Calculated properties

We ran PET-OMat-S (machine-learned potential) on Au3Pd2In (space group P-6m2) and found that its polycrystalline shear modulus in the Voigt-Reuss-Hill approximation is 22.53 GPa, its isotropic Young's modulus in the Voigt–Reuss–Hill (VRH) scheme is 63.62 GPa, its elastic stiffness c11 is 127.1 GPa, its elastic stiffness c12 is 104.2 GPa, its elastic stiffness c13 is 113.9 GPa and its elastic stiffness c33 is 209.4 GPa. When RbBaSb (space group P4/nmm, #129) is calculated with GGA-PBEsol, the polycrystalline shear modulus in the Voigt-Reuss-Hill approximation is 7.17 GPa, the isotropic Young's modulus in the Voigt–Reuss–Hill (VRH) scheme is 18.77 GPa, the elastic stiffness c11 is 26.47 GPa, the elastic stiffness c12 is 14.26 GPa and the elastic stiffness c13 is 9.41 GPa. When Ta2NbCN2 (space group Pm, #6) is calculated with PET-OMAD-S (machine-learned potential), the polycrystalline shear modulus in the Voigt-Reuss-Hill approximation is 159.4 GPa, the isotropic Young's modulus in the Voigt–Reuss–Hill (VRH) scheme is 402.7 GPa, the Poisson's ratio (Voigt–Reuss–Hill average) is 0.263, the vL (polycrystal) is 6.448 km s⁻¹, the transverse sound velocity vt of the polycrystalline aggregate is 3.658 km s⁻¹ and the elastic Debye temperature θD is 536.6 K. We ran PET-OMAD-S (machine-learned potential) on SrLaPd4As4 (space group Cmmm, #65) and found that its polycrystalline shear modulus in the Voigt-Reuss-Hill approximation is 36.64 GPa, its isotropic Young's modulus in the Voigt–Reuss–Hill (VRH) scheme is 97.66 GPa, its largest normal-mode wavenumber at the simulation cell's Brillouin-zone center is 236.2 cm⁻¹, its formation energy referenced to the I4/mmm phases of SrPd2As2 and LaPd2As2 is 1.781 meV per atom, its Poisson's ratio (Voigt–Reuss–Hill average) is 0.333 and its vL (polycrystal) is 4.216 km s⁻¹. When BaPtSn2 (space group R-3m, #166) is calculated with MACE-MPA-0 (machine-learned potential), the polycrystalline shear modulus in the Voigt-Reuss-Hill approximation is 21.08 GPa, the isotropic Young's modulus in the Voigt–Reuss–Hill (VRH) scheme is 55.45 GPa, the elastic stiffness c11 is 108.7 GPa, the elastic stiffness c12 is 43.26 GPa, the elastic stiffness c13 is 31.43 GPa and the elastic stiffness c33 is 53.82 GPa. We ran PET-OMat-S (machine-learned potential) on Ti2CuPd5 (space group I4/mmm, #139) and found that its polycrystalline shear modulus in the Voigt-Reuss-Hill approximation is 70.31 GPa, its isotropic Young's modulus in the Voigt–Reuss–Hill (VRH) scheme is 185.5 GPa, its largest normal-mode wavenumber at the simulation cell's Brillouin-zone center is 235.9 cm⁻¹, its Poisson's ratio (Voigt–Reuss–Hill average) is 0.319, its vL (polycrystal) is 5.232 km s⁻¹ and its transverse sound velocity vt of the polycrystalline aggregate is 2.698 km s⁻¹. We ran r²SCAN on CdO (space group P63/mmc, #194) and found that its polycrystalline shear modulus in the Voigt-Reuss-Hill approximation is 24.82 GPa, its isotropic Young's modulus in the Voigt–Reuss–Hill (VRH) scheme is 69.66 GPa, its total energy with respect to the NaCl-type structure is 49.86 meV per atom, its Poisson's ratio (Voigt–Reuss–Hill average) is 0.404, its vL (polycrystal) is 4.725 km s⁻¹ and its transverse sound velocity vt of the polycrystalline aggregate is 1.900 km s⁻¹. We ran PET-OMAD-S (machine-learned potential) on Ga2BP3 (space group I-4m2, #119) and found that its polycrystalline shear modulus in the Voigt-Reuss-Hill approximation is 61.16 GPa, its isotropic Young's modulus in the Voigt–Reuss–Hill (VRH) scheme is 152.9 GPa, its elastic stiffness c11 is 190.0 GPa, its elastic stiffness c12 is 40.77 GPa, its elastic stiffness c13 is 69.88 GPa and its elastic stiffness c33 is 176.8 GPa. We ran MACE-MPA-0 (machine-learned potential) on Hf2ZrNbN4 (space group Pmmm, #47) and found that its polycrystalline shear modulus in the Voigt-Reuss-Hill approximation is 108.9 GPa, its isotropic Young's modulus in the Voigt–Reuss–Hill (VRH) scheme is 288.3 GPa, its Poisson's ratio (Voigt–Reuss–Hill average) is 0.324, its vL (polycrystal) is 6.270 km s⁻¹, its transverse sound velocity vt of the polycrystalline aggregate is 3.203 km s⁻¹ and its elastic Debye temperature θD is 470.9 K. When TiMoN (space group P4/mmm) is calculated with PET-OMat-S (machine-learned potential), the polycrystalline shear modulus in the Voigt-Reuss-Hill approximation is 82.35 GPa, the isotropic Young's modulus in the Voigt–Reuss–Hill (VRH) scheme is 222.1 GPa, the elastic stiffness c11 is 309.1 GPa, the elastic stiffness c12 is 229.2 GPa, the elastic stiffness c13 is 176.8 GPa and the elastic stiffness c33 is 420.7 GPa. We ran PET-OMAD-S (machine-learned potential) on Hf2PdPt5 (space group I4/mmm) and found that its polycrystalline shear modulus in the Voigt-Reuss-Hill approximation is 108.8 GPa, its isotropic Young's modulus in the Voigt–Reuss–Hill (VRH) scheme is 280.4 GPa, its largest normal-mode wavenumber at the simulation cell's Brillouin-zone center is 185.4 cm⁻¹, its formation energy referenced to the Pm-3m phases of HfPd3 and HfPt3 is -12.76 meV per atom, its Poisson's ratio (Voigt–Reuss–Hill average) is 0.288 and its vL (polycrystal) is 4.391 km s⁻¹. We ran PET-OMAD-S (machine-learned potential) on InAl2NAs2 (space group P3m1) and found that its polycrystalline shear modulus in the Voigt-Reuss-Hill approximation is 35.77 GPa, its isotropic Young's modulus in the Voigt–Reuss–Hill (VRH) scheme is 93.28 GPa, its elastic stiffness c11 is 137.0 GPa, its elastic stiffness c12 is 53.31 GPa, its elastic stiffness c13 is 44.13 GPa and its elastic stiffness c33 is 156.5 GPa. When CrSnO4 (space group P213, #198) is calculated with CHGNet 0.3.0 (machine-learned potential), the polycrystalline shear modulus in the Voigt-Reuss-Hill approximation is 6.95 GPa, the isotropic Young's modulus in the Voigt–Reuss–Hill (VRH) scheme is 19.20 GPa, the elastic stiffness c11 is 43.35 GPa, the elastic stiffness c12 is 19.00 GPa, the elastic stiffness c44 is 4.68 GPa and the Poisson's ratio (Voigt–Reuss–Hill average) is 0.382. When MoTa2W3 (space group Amm2, #38) is calculated with EAM (force field), the polycrystalline shear modulus in the Voigt-Reuss-Hill approximation is 115.0 GPa, the isotropic Young's modulus in the Voigt–Reuss–Hill (VRH) scheme is 299.9 GPa, the Poisson's ratio (Voigt–Reuss–Hill average) is 0.303, the vL (polycrystal) is 4.897 km s⁻¹, the transverse sound velocity vt of the polycrystalline aggregate is 2.602 km s⁻¹ and the elastic Debye temperature θD is 340.4 K. When Ag2CuIn (space group P4/mmm, #123) is calculated with PET-OMAD-S (machine-learned potential), the polycrystalline shear modulus in the Voigt-Reuss-Hill approximation is 25.63 GPa, the isotropic Young's modulus in the Voigt–Reuss–Hill (VRH) scheme is 70.97 GPa, the elastic stiffness c11 is 116.9 GPa, the elastic stiffness c12 is 98.42 GPa, the elastic stiffness c13 is 91.01 GPa and the elastic stiffness c33 is 128.5 GPa. We ran GGA-PBEsol on Pb2SnF8 (space group C2/m) and found that its polycrystalline shear modulus in the Voigt-Reuss-Hill approximation is 15.14 GPa, its isotropic Young's modulus in the Voigt–Reuss–Hill (VRH) scheme is 41.09 GPa, its Poisson's ratio (Voigt–Reuss–Hill average) is 0.357, its vL (polycrystal) is 3.304 km s⁻¹ and its transverse sound velocity vt of the polycrystalline aggregate is 1.559 km s⁻¹. When AgIn2SbS2 (space group I-4m2, #119) is calculated with PET-MAD-S 1.6 (machine-learned potential), the polycrystalline shear modulus in the Voigt-Reuss-Hill approximation is 13.21 GPa, the isotropic Young's modulus in the Voigt–Reuss–Hill (VRH) scheme is 36.33 GPa, the elastic stiffness c11 is 81.27 GPa, the elastic stiffness c12 is 29.01 GPa, the elastic stiffness c13 is 40.95 GPa and the elastic stiffness c33 is 54.76 GPa. When Cd2Mn3SSe4 (space group R3m) is calculated with MACE-MPA-0 (machine-learned potential) (remark: not the ground state), the polycrystalline shear modulus in the Voigt-Reuss-Hill approximation is 13.56 GPa, the isotropic Young's modulus in the Voigt–Reuss–Hill (VRH) scheme is 36.86 GPa, the elastic stiffness c11 is 65.88 GPa, the elastic stiffness c12 is 35.53 GPa, the elastic stiffness c13 is 30.39 GPa and the elastic stiffness c33 is 69.08 GPa. When CdLaAg2 (space group R-3m, #166) is calculated with PET-OMAD-S (machine-learned potential), the polycrystalline shear modulus in the Voigt-Reuss-Hill approximation is 17.34 GPa, the isotropic Young's modulus in the Voigt–Reuss–Hill (VRH) scheme is 47.36 GPa, the elastic stiffness c11 is 102.0 GPa, the elastic stiffness c12 is 55.24 GPa, the elastic stiffness c13 is 44.31 GPa and the elastic stiffness c33 is 62.06 GPa. When Sn2Pb2SSe3 (space group R3m, #160) is calculated with MACE-MPA-0 (machine-learned potential), the polycrystalline shear modulus in the Voigt-Reuss-Hill approximation is 18.22 GPa, the isotropic Young's modulus in the Voigt–Reuss–Hill (VRH) scheme is 48.18 GPa, the elastic stiffness c11 is 68.96 GPa, the elastic stiffness c12 is 31.01 GPa, the elastic stiffness c13 is 36.91 GPa and the elastic stiffness c33 is 58.76 GPa. When Cs3NaMoWO8 (space group P3m1) is calculated with LC-ωPBE, the polycrystalline shear modulus in the Voigt-Reuss-Hill approximation is 9.88 GPa, the isotropic Young's modulus in the Voigt–Reuss–Hill (VRH) scheme is 25.96 GPa, the largest normal-mode wavenumber at the simulation cell's Brillouin-zone center is 990.2 cm⁻¹, the formation energy referenced to the P-3m1 phases of Cs3NaMo2O8 and Cs3NaW2O8 is 0.044 meV per atom, the Poisson's ratio (Voigt–Reuss–Hill average) is 0.313 and the vL (polycrystal) is 2.781 km s⁻¹. We ran GGA-PBEsol on KMg2Cd2As3 (space group R-3m, #166) and found that its polycrystalline shear modulus in the Voigt-Reuss-Hill approximation is 24.38 GPa, its isotropic Young's modulus in the Voigt–Reuss–Hill (VRH) scheme is 60.26 GPa, its elastic stiffness c11 is 89.69 GPa, its elastic stiffness c12 is 33.34 GPa, its elastic stiffness c13 is 14.89 GPa and its elastic stiffness c33 is 53.65 GPa. We ran SevenNet-l3i5 (machine-learned potential) on CdLa3O (space group Pm-3m, #221) and found that its polycrystalline shear modulus in the Voigt-Reuss-Hill approximation is 18.04 GPa, its isotropic Young's modulus in the Voigt–Reuss–Hill (VRH) scheme is 49.14 GPa, its elastic stiffness c11 is 86.50 GPa, its elastic stiffness c12 is 45.54 GPa, its elastic stiffness c44 is 16.58 GPa and its Poisson's ratio (Voigt–Reuss–Hill average) is 0.362. We ran SevenNet-l3i5 (machine-learned potential) on Ru5PdSi4 (space group P4/mmm, #123) and found that its polycrystalline shear modulus in the Voigt-Reuss-Hill approximation is 42.58 GPa, its isotropic Young's modulus in the Voigt–Reuss–Hill (VRH) scheme is 120.9 GPa, its elastic stiffness c11 is 356.4 GPa, its elastic stiffness c12 is 200.7 GPa, its elastic stiffness c13 is 207.2 GPa and its elastic stiffness c33 is 319.9 GPa. When GdSc3In2N6 (space group P3m1, #156) is calculated with PET-OMat-S (machine-learned potential), the polycrystalline shear modulus in the Voigt-Reuss-Hill approximation is 108.0 GPa, the isotropic Young's modulus in the Voigt–Reuss–Hill (VRH) scheme is 267.8 GPa, the elastic stiffness c11 is 333.3 GPa, the elastic stiffness c12 is 102.2 GPa, the elastic stiffness c13 is 85.13 GPa and the elastic stiffness c33 is 337.3 GPa. When Cu2Ti4SbP5 (space group Fmm2) is calculated with PET-OMAD-S (machine-learned potential), the polycrystalline shear modulus in the Voigt-Reuss-Hill approximation is 63.40 GPa, the isotropic Young's modulus in the Voigt–Reuss–Hill (VRH) scheme is 164.0 GPa, the largest normal-mode wavenumber at the simulation cell's Brillouin-zone center is 350.7 cm⁻¹, the formation energy referenced to the P-4m2 phases of CuTi2Sb3 and CuTi2P3 is 74.38 meV per atom, the Poisson's ratio (Voigt–Reuss–Hill average) is 0.293 and the vL (polycrystal) is 6.239 km s⁻¹. We ran PET-MAD-S 1.6 (machine-learned potential) on RbNaTeBr6 (space group P312, #149) and found that its polycrystalline shear modulus in the Voigt-Reuss-Hill approximation is 3.19 GPa, its isotropic Young's modulus in the Voigt–Reuss–Hill (VRH) scheme is 8.59 GPa, its elastic stiffness c11 is 17.56 GPa, its elastic stiffness c12 is 9.99 GPa, its elastic stiffness c13 is 7.47 GPa and its elastic stiffness c33 is 8.33 GPa. When LaAuAl5 (space group P4/mmm, #123) is calculated with PET-OMAD-S (machine-learned potential), the polycrystalline shear modulus in the Voigt-Reuss-Hill approximation is 43.01 GPa, the isotropic Young's modulus in the Voigt–Reuss–Hill (VRH) scheme is 109.9 GPa, the elastic stiffness c11 is 149.6 GPa, the elastic stiffness c12 is 38.39 GPa, the elastic stiffness c13 is 56.42 GPa and the elastic stiffness c33 is 140.1 GPa. We ran PET-OMat-S (machine-learned potential) on Ba4ZnCuO6 (space group C2/m) and found that its polycrystalline shear modulus in the Voigt-Reuss-Hill approximation is 34.32 GPa, its isotropic Young's modulus in the Voigt–Reuss–Hill (VRH) scheme is 89.33 GPa, its Poisson's ratio (Voigt–Reuss–Hill average) is 0.301, its vL (polycrystal) is 4.504 km s⁻¹, its transverse sound velocity vt of the polycrystalline aggregate is 2.401 km s⁻¹ and its elastic Debye temperature θD is 304.7 K. When MgPt6Zn (space group Fm-3m, #225) is calculated with DFT-LDA, the polycrystalline shear modulus in the Voigt-Reuss-Hill approximation is 93.58 GPa, the isotropic Young's modulus in the Voigt–Reuss–Hill (VRH) scheme is 249.2 GPa, the elastic stiffness c11 is 327.4 GPa, the elastic stiffness c12 is 206.0 GPa, the elastic stiffness c44 is 125.2 GPa and the Poisson's ratio (Voigt–Reuss–Hill average) is 0.332. When BaLaV2O5 (space group P4/mmm) is calculated with MACE-MPA-0 (machine-learned potential), the polycrystalline shear modulus in the Voigt-Reuss-Hill approximation is 44.10 GPa, the isotropic Young's modulus in the Voigt–Reuss–Hill (VRH) scheme is 117.5 GPa, the elastic stiffness c11 is 191.2 GPa, the elastic stiffness c12 is 141.1 GPa, the elastic stiffness c13 is 65.45 GPa and the elastic stiffness c33 is 153.3 GPa. When Cs2Li2Cd2Te3Se (space group C2, #5) is calculated with PET-OMat-S (machine-learned potential), the polycrystalline shear modulus in the Voigt-Reuss-Hill approximation is 9.22 GPa, the isotropic Young's modulus in the Voigt–Reuss–Hill (VRH) scheme is 23.58 GPa, the largest normal-mode wavenumber at the simulation cell's Brillouin-zone center is 283.5 cm⁻¹, the formation energy referenced to the I-4m2 phases of CsLiCdTe2 and CsLiCdSe2 is 4.989 meV per atom, the Poisson's ratio (Voigt–Reuss–Hill average) is 0.278 and the vL (polycrystal) is 2.522 km s⁻¹.